First-principles data

r²SCAN run on monoclinic Au13Al5 (No. 12) finished: calculated E_gap with SO coupling = 0.00 eV
r²SCAN+rVV10 run on monoclinic RhTeCl (No. 12) finished: rhodium electric field gradient (V_zz) = -1.82 ×10²¹ V/m², asymmetry parameter of the electric field gradient at Rh = 0.15, tellurium electric field gradient (V_zz) = -16.8 ×10²¹ V/m², asymmetry parameter of the electric field gradient at Te = 0.65, chlorine electric field gradient (V_zz) = 4.11 ×10²¹ V/m², asymmetry parameter of the electric field gradient at Cl = 0.61
r²SCAN run on MnAu5Zn6 (Immm) finished: ΔH_f = -0.21 eV/atom
r²SCAN run on tetragonal Ti2Ni4GaAl (No. 123) finished: maximum ρλ over the transport axes = 9.67 ×10⁻¹⁶ Ω m²
r²SCAN run on hexagonal ZrBe2 (No. 191) finished: shortest Be–Be distance = 2.20 angstrom, shortest Zr–Be bond length = 2.74 angstrom
r²SCAN shifted to the HSE06 gap run on K3YSi2O7 (P63/mmc) finished: lowest photon energy with direct absorption coefficient α_dir ≥ 1 μm⁻¹ = 6.52 eV, calculated absorption onset energy minus bandgap = 1.34 eV, lowest photon energy with direct absorption coefficient α_dir ≥ 10 μm⁻¹ = 7.65 eV, optical absorption coefficient for vertical transitions at a wavelength of 589 nm = 0.00 per μm, ideal PCE at 0.5 μm absorber thickness (direct transitions only) = 0.0 %
r²SCAN run on La3B4 (Immm) finished: reflectance (λ = 450 nm) = 45 %, reflectance (λ = 550 nm) = 46 %, reflectance (λ = 633 nm) = 52 %, reflectance (λ = 650 nm) = 53 %
r²SCAN shifted to the HSE06 gap with spin–orbit coupling run on trigonal LiTlThCl6 (No. 163) finished: lowest photon energy with direct absorption coefficient α_dir ≥ 1 μm⁻¹ = 5.45 eV, calculated absorption onset energy minus bandgap = 0.38 eV, lowest photon energy with direct absorption coefficient α_dir ≥ 10 μm⁻¹ = 5.72 eV, optical absorption coefficient for vertical transitions at a wavelength of 589 nm = 0.00 per μm, ideal PCE at 0.5 μm absorber thickness (direct transitions only) = 0.0 %
r²SCAN shifted to the HSE06 gap run on orthorhombic Na3Ca2SbO6 (No. 70) finished: long-wavelength refractive index = 1.75, high-frequency relative permittivity = 3.05, refractive index n (λ = 589 nm) = 1.77, Δn (long-wavelength limit) = 0.018, birefringence (λ = 589 nm) = 0.019, Abbe's number = 40
r²SCAN run on tetragonal Sr2Au4GeSi3 (No. 115) finished: λ_dip (reflectance) = 420 nm, reflectivity at the bottom of the spectral dip = 43 %
r²SCAN+rVV10 run on monoclinic Rb2AmBr6 (No. 12) finished: effective mass of electrons = 3.10 m0
r²SCAN run on Li2PuCl6 (P42/mnm) finished: DOS effective mass m_d* of the conduction band = 14 m0, effective conduction band density of states (300 K) = 1.4e+21 per cm³, CB1–CB2 separation within the CBM spin channel = 0.00 eV, absolute energy difference between the majority- and minority-spin conduction band edges = 1.07 eV, effective mass of holes = 2.7 m0, m_h* (DOS) = 5.0 m0
r²SCAN run on orthorhombic CaPdZn2Ga (No. 44) finished: lightness (L*) = 89, a* (CIELAB colour) = -4, CIE b* = 7, CIELAB chroma C* = 8
r²SCAN run on orthorhombic SrNi2Si2 (No. 63) finished: maximum ρλ over the transport axes = 19.5 ×10⁻¹⁶ Ω m²
r²SCAN run on CrB-type strontium monosilicide finished: real permittivity ε′ at 633 nm = 13, imaginary permittivity ε″ at 633 nm = 7.7
r²SCAN+rVV10 run on monoclinic CaLa2YTe4 (No. 10) finished: Te 5p electron count per atom (filled states) = 4.6, Te 5p-band center vs. E_F (occupied states) = -4.14 eV